First-principles data

[HSE06 (partly with r2SCAN force constants) + T-matrix] wurtzite aluminum nitride, silver substituting for aluminum, in the q = -2 charge state (remark: not checked against measurements; the defect's scattering is probably a little low; a weak resonance can come from the cell's size; from a small supercell, whose images affect the defect strongly): resonant phonon-scattering frequency = 2.6 THz
[r2SCAN + T-matrix and Boltzmann transport] silicon-I, substitutional tellurium, [defect] = 1×10²⁰ cm⁻³, q = +2, ignoring scattering from mobile carriers (remark: this method missed its lab check on dopants that give free carriers): reduction of the lattice thermal conductivity at 300 K = 58 %, added thermal resistivity at 300 K = 8.4 m K/kW
[HSE06-D3(BJ)//r2SCAN+rVV10] a-Si3N4 slab terminated by NH2 (4.3 nm⁻²) and NH (4.3 nm⁻²), reaction Mo(CO)6 → Mo(CO)5* + CO at a full inhibitor layer of trichloro(propyl)silane (bound by Si(nPr)Cl3 + H* → SiC3H7Cl2* + HCl; 2.6 per nm²), 1.16 nm² supercell (remark: not checked against measurements; its edge-sharing tetrahedra may be unusually reactive; one patch of a glass that a learned potential made; the slab has a lower form): transition-state energy (relative to the separated reactants) = 1.83 eV, activation barrier (from the adsorbed state) = 2.49 eV, shift of the transition-state energy by the inhibitor (inhibited less uninhibited surface, each at its best site) = 1.34 eV, reaction energy (from the separated reactants to the adsorbed products) = 0.99 eV, reaction energy (from the separated reactants to the separated products) = 1.02 eV
[transition-state theory on r2SCAN+rVV10] pristine W(110), tetrakis(dimethylamido)molybdenum adsorbed on a full inhibitor layer of acetic acid (bound by AcOH → C2H3O2* + ½ H2; 7.4 per nm²), 1.48 nm² periodic slab, gas held at 10 Pa (remark: not checked against measurements; with estimated vibrations): log10 of the equilibrium fractional coverage by the intact molecule, ignoring reactions (250 °C) = -10.3